1. L12-ordered CrPt$_3$, +1.5% biaxial strain parallel to (110): WC calculated band-gap energy 0.0 eV
2. rhombohedral BFO (R3c), +1% biaxial strain parallel to (11-20): HISS calculated band-gap energy 4.3 eV
3. Mn$_2$Fe$_3$Pd$_2$Ni$_3$ (P4/mmm), keeping the Mn$_2$Fe$_3$Co$_2$Ni$_3$ lattice: HISS calculated band-gap energy 0.0 eV
4. Cu$_2$In$_3$Sb$_2$ (C2/m): HSE06 calculated band-gap energy 0.0 eV
5. UCuP2 (I4/mmm), +3% biaxial strain in the (001) plane: HSE12s calculated band-gap energy 0.0 eV
6. W$_2$ZnC (R-3m): HSE06 calculated band-gap energy 0.0 eV
7. C12H8AuN5O3 (C2): HSE06+D3 calculated band-gap energy 2.8 eV
8. Ag$_2$B$_2$S$_3$Se (P1), P1 site ordering, fraction of unlike pairs = 42%: r²SCAN calculated band-gap energy 2.2 eV
9. ZnSnSSe (P6$_3$mc): vdW-DF-cx calculated band-gap energy 0.7 eV
10. Ag$_2$ZnSiO$_4$ (Pc), -1.6% biaxial strain parallel to (001): HSE06 calculated band-gap energy 2.2 eV
11. hexagonal TaNb₂ReS₈ (P-6m2, No. 187): MS1 calculated band-gap energy 0.0 eV
12. α-tantalum hemicarbide, +3% biaxial strain parallel to (11-20): vdW-DF-C09 calculated band-gap energy 0.0 eV [lab value: unstrained Ta2C (P-3m1): band gap 0 eV (a metal, no gap)]